compound	symmetry	case	theory	result
Li3N	Pm-3m, #221	-2% uniaxial strain along [001]	hybrid DFT (HSE06)	computed direct band gap 2.559 eV
TiMn2Ga	Fm-3m	+1.2% biaxial strain in the (001) plane	PBEsol+DMFT	largest lasting magnetic moment of any d shell in the paramagnetic regime 2.055 μ_B; largest instantaneous d-electron local moment 2.756 μ_B